Task: estimate the r2SCAN+rVV10 result for GeCl4 adsorbed on bare Si0.5Ge0.5(100), with buckled dimers (p(2×2)) (1.22 nm² cell) (remark: one random arrangement of the alloy).
Answer: shortest distance from the molecule's Cl to the surface's Si 3.25 Å